Compound, Space group, System, Theory, Remark, Result
ZrY2O3, I4/mmm, -, WC, doubtful, average DOS within approximately ±0.2 eV of the Fermi level 0.338 states/eV per atom
Ti2WO6, C2, -, GGA-PBEsol, -, B0 71 GPa
CrC4, P4/mnc, -, vdW-DF-cx, -, calculated Eg 0.00 eV
Al4N2AsSb, Pmm2, -, HSE06 hybrid DFT, -, softest optical mode frequency at q = 0 (negative if unstable) 69.32 1/cm
Lu3LaN2Se2F2, Cm, (010)-plane biaxial strain: +1%, GGA-PBEsol, without LO-TO splitting, highest phonon wavenumber at q = 0 (without LO–TO splitting) 588 1/cm
InCa2KBr6, R3, -, GGA-PBEsol, -, softest optical mode frequency at q = 0 (negative if unstable) 37.48 1/cm; mean electronic dielectric constant ε∞ 3.481; directionally averaged long-wavelength refractive index 1.866; Δn (ne − no) -0.033
HP3-SiS2, -, "(110)-plane biaxial strain: +1.6%, cell clamped out of plane", HSE06 hybrid DFT, -, calculated min. direct gap 4.422 eV
Na2CaSiSTe3, Cm, -, HSE06 hybrid DFT, -, calculated min. direct gap 1.857 eV; hole effective mass (harmonic mean over directions) 0.523 m_0
Al2GaN3, Cc, -, r2SCAN+SOC, -, cell volume per atom 10.7 A^3/atom
ordered Ta0.75Nb0.25Ru, Imm2, -, r2SCAN meta-GGA, -, formation energy per atom -0.35 eV per atom
2H-NiBaO3, P63/mmc, (10-10)-plane biaxial strain: +1.5%, HSE12s, -, calculated Eg 3.46 eV
AlZr2C, P63/mmc, at the lattice parameters of Ti2AlC, HSE06 hybrid DFT, -, average DOS within approximately ±0.2 eV of the Fermi level 0.336 states/eV per atom
TaAlPb2O6, Pmm2, -, GGA-PBEsol, -, calculated min. direct gap 1.421 eV
GaScYN3, P3m1, -, GGA-PBEsol, -, softest optical mode frequency at q = 0 (negative if unstable) 92.41 1/cm; mean electronic dielectric constant ε∞ 9.800; directionally averaged long-wavelength refractive index 3.130
GaAlSb2, P3m1, +1% uniaxial strain along [0001], r2SCAN meta-GGA, -, elastic strain energy 0.978 meV atom⁻¹; uniaxial stress (tension positive) 1.106 GPa
TiNi5, Cmmm, -, DFT-LDA, -, average DOS within approximately ±0.2 eV of the Fermi level 0.982 states/eV per atom
Ti2Pt2GeSi, R3m, -, r2SCAN meta-GGA, -, calculated min. direct gap 1.421 eV
MgHg3RhNi, C2/m, -, PET-OMat-S (machine-learned potential), -, "G_VRH 37.73 GPa; Hill-averaged Young's modulus 97.89 GPa; frequency of the highest optical mode at Γ in the computed cell 285.9 1/cm; enthalpy of mixing ΔH_mix from the I422 end members Mg4RhNi and Hg4RhNi -43.07 meV atom⁻¹; Poisson's ratio (Voigt–Reuss–Hill average) 0.297; speed of sound (longitudinal, polycrystalline) 3.525 km/s"
Ti2ZrNi, P4/mmm, -, WC, -, calculated Eg 0.00 eV
Ni3W, P63/mmc, at the lattice parameters of WIr3, r2SCAN meta-GGA, doubtful, average DOS within approximately ±0.2 eV of the Fermi level 0.843 states/eV per atom
Hg2GeTe4, I-4, -, optB88-vdW, -, softest optical mode frequency at q = 0 (negative if unstable) 28.88 1/cm
NaLiBe2Bi2, P-3m1, -, GGA-PBEsol, without LO-TO splitting, highest phonon wavenumber at q = 0 (without LO–TO splitting) 436 1/cm
Ag2LaAl, R-3m, -, GGA-PBEsol, -, "elastic constant C13 61.58 GPa; elastic constant C33 60.93 GPa; elastic constant C44 31.01 GPa; Poisson's ratio (Voigt–Reuss–Hill average) 0.341; speed of sound (longitudinal, polycrystalline) 3.747 km/s; polycrystalline transverse sound velocity 1.841 km/s"
α-SnS, Pnma, "(010)-plane biaxial strain: -3.6%, cell clamped out of plane", r2SCAN meta-GGA, -, average nearest-neighbour interatomic distance 2.627 Å; shortest S–neighbor distance in the first coordination shell 2.627 Å; longest center-to-vertex distance in the S coordination polyhedron 2.637 Å